Computed values

Ti2CrTe4 (C2/m)
functional: GGA-PBE
largest atomic moment: 3.17 μB
magnetisation: 0.19 T
size of the spin polarisation at Fermi level: 8 %
lead of parallel spins over the best other order: 18 meV per magnetic atom

VNiO3 (P-1)
functional: r²SCAN+rVV10
largest atomic moment: 1.54 μB
magnetisation: 0.00 T
lead of parallel spins over the best other order: -54 meV per magnetic atom

VNbI6 (P2/m)
functional: r²SCAN+rVV10
largest atomic moment: 2.47 μB
magnetisation: 0.00 T
size of the spin polarisation at Fermi level: 100 %
lead of parallel spins over the best other order: -14 meV per magnetic atom

Ba2MnCl6 (Fm-3m)
functional: GGA-PBE
largest atomic moment: 4.27 μB
magnetisation: 0.00 T
lead of parallel spins over the best other order: -6 meV per magnetic atom

FeBaBO4 (P312)
functional: r²SCAN+U
largest atomic moment: 3.70 μB
magnetisation: 0.00 T
lead of parallel spins over the best other order: -105.4 meV per magnetic atom

MoAlO3 (R32)
functional: r²SCAN+U
largest atomic moment: 1.59 μB
magnetisation: 0.00 T
lead of parallel spins over the best other order: -413 meV per magnetic atom

PtCo2 (Immm)
functional: r²SCAN
largest atomic moment: 2.09 μB
magnetisation: 1.35 T
size of the spin polarisation at Fermi level: 72 %
lead of parallel spins over the best other order: 131 meV per magnetic atom

CrInTeO6 (P4_2nm)
functional: r²SCAN
remark: the magnetic order is undecided
largest atomic moment: 2.43 μB
magnetisation: 0.34 T
lead of parallel spins over the best other order: 0.0 meV per magnetic atom